Simulation summary

formula; space group; case; method; remark; result
tetragonal Ni2FeMn3; P4/mmm, tetragonal; biaxially strained by -1.5% in the (110) plane; BLYP; -; calculated band-gap energy 0.00 eV
tetragonal RuW2Ta2; I4/mmm, tetragonal; -; vdW-DF2; -; lowest Γ-point phonon frequency excluding acoustic modes (imaginary reported as negative) 94.54 cm-1
tetragonal Al2AgCuSe4; I-4, tetragonal; -; HSE06 hybrid DFT; doubtful: it includes the strain energy of another functional's geometry; enthalpy of mixing ΔH_mix from the I-42d end members AgAlSe2 and CuAlSe2 9.645 meV per atom
monoclinic In4BAs3Sb2; Cm, monoclinic; -; DFT (PBEsol); -; E_form 0.01 eV atom⁻¹
trigonal Zn2Co2Ge; P-3m1, trigonal; -; optPBE-vdW; -; volume per atom 13.9 Å3/atom
monoclinic CdLiRbO2; C2/m, monoclinic; biaxially strained by +3% in the (001) plane; DFT (PBEsol); -; calculated minimum direct band gap 1.287 eV
cubic AlLa3; Pm-3m, cubic; -; DFT-LDA; -; volume per atom 29.4 Å3/atom
In2ZnZrN4; Pm; -; HSE06 hybrid DFT; -; calculated band-gap energy 1.71 eV